Calculated properties

Crystal; Symmetry; System; Functional; Remark; Result
YSc₆N₇; I4/mmm; -; PET-OMAD-S (machine-learned potential); -; volume per atom 11.6 Å³/atom
elpasolite ScKCs₂Cl₆; -; -; PBEsol; -; "minimum optical phonon frequency ω_min at the Γ point (imaginary modes negative) -34.39 1/cm; orientationally averaged electronic relative permittivity ε_r,∞ 2.826; zero-frequency electronic refractive index (directional average) 1.681; n_e − n_o 0.000"
Au₄Ti; I4/m; -; vdW-DF-C09; doubtful: it includes the strain energy of another functional's geometry; E_f -0.30 eV/atom
ordered Mg₀.₇₅Zn₀.₂₅O; Pmmm; -1% uniaxial strain along [010]; TASK; -; calculated E_gap 4.93 eV
CaP₄; P2₁/c; -; PBEsol; -; minimum optical phonon frequency ω_min at the Γ point (imaginary modes negative) 71.39 1/cm
Pb₂SrO₂I₂; C2/m; -; vdW-DF-cx; without LO-TO splitting; maximum zone-center phonon frequency (no LO-TO splitting) 407 1/cm
NbMoS3Se; P3m1; +0.75% uniaxial strain along [11-20]; GFN1-xTB (tight binding); "doubtful: it relaxed to a cell whose proportions differ from the given one's by over 8%; without LO-TO splitting"; maximum zone-center phonon frequency (no LO-TO splitting) 364 1/cm
ScLiFr₂Br₂Cl₄; I4/mmm; -; PET-MAD-S 1.6 (machine-learned potential); -; minimum optical phonon frequency ω_min at the Γ point (imaginary modes negative) 36.86 1/cm